Calculated properties

In the lab, Bi2Te3 (R-3m) shows a band gap of 0.15 eV (300 K).
Task: estimate the optB86b-vdW result for α-Bi2Te3.
Answer: calculated band gap Eg 0.34 eV